{"formula": "Zr₂GeC MAX phase", "sg": "No. 194", "xc": "r2SCAN+SOC", "mean atomic volume [Å3/atom]": 16.6}
{"formula": "ThSi2-type BaGe₂", "experiment": "BaGe2 (orthorhombic, Pnma): band gap = 1.0 eV", "xc": "HSE12s", "calculated energy gap [eV]": 0.00}
{"formula": "Ta2Pt9Ni", "sg": "P4/mmm", "xc": "r²SCAN", "remark": "doubtful", "compression modulus [GPa]": 256}
{"formula": "Ti₄WC₄N", "sg": "No. 166", "xc": "rSCAN", "remark": "doubtful: it includes the strain energy of another functional's geometry", "E_form [eV atom⁻¹]": -1.05}
{"formula": "PdCu₂Al₃", "sg": "No. 123", "case": "+1.6% (001) biaxial strain", "xc": "r²SCAN", "D(E) averaged from about 0.2 eV below to about 0.2 eV above E_F [states/eV per atom]": 0.238, "ΔE vs. the undeformed cell [meV/atom]": 3.474, "average in-plane stress (tensile positive) [GPa]": 2.629}
{"formula": "Fe₇Ge", "sg": "No. 139", "xc": "TASK", "D(E) averaged from about 0.2 eV below to about 0.2 eV above E_F [states/eV per atom]": 0.499, "near-E_F spin polarization [%]": -42.65, "largest atomic spin magnetic moment [μB]": 2.814}
{"formula": "AlBNSb", "sg": "No. 156", "case": "P = 4 GPa", "xc": "rev-vdW-DF2", "D(E) averaged from about 0.4 eV below to about 0.4 eV above E_F [states/eV per atom]": 0.155}
{"formula": "Fe₄CoNi₃", "sg": "No. 123", "xc": "EAM (force field)", "mean atomic volume [Å3/atom]": 11.4}
{"formula": "InBi", "sg": "No. 12", "xc": "GGA-PBEsol", "remark": "doubtful", "relative energy vs. the P2/m ordering with 50% heteroatomic pairs [meV/atom]": -25.25}
{"formula": "FeB-type HfSi", "sg": "Pnma", "experiment": "formation enthalpy = -142 kJ/mol (298 K)", "xc": "MS-PBEl", "E_form [eV atom⁻¹]": -0.77}
{"formula": "Nb₃TiSi₂Sn₂", "sg": "No. 156", "xc": "r²SCAN", "E_form [eV atom⁻¹]": -0.29}
{"formula": "CoAu₃", "sg": "No. 221", "case": "constrained to the CoPt₃ lattice", "xc": "r2SCAN+rVV10", "D(E) averaged from about 0.2 eV below to about 0.2 eV above E_F [states/eV per atom]": 0.334, "average band velocity magnitude at E_F [10⁵ m/s]": 7.228, "largest atomic spin magnetic moment [μB]": 1.951}